First-principles data

HgGd2O4 [P-3m1, No. 164], (01-11)-oriented surface by r²SCAN -> ionization potential (IP) 5.68 eV
AgCdGaTe3 [I-42d], (110) surface by r²SCAN+rVV10 -> ionization potential (IP) 5.43 eV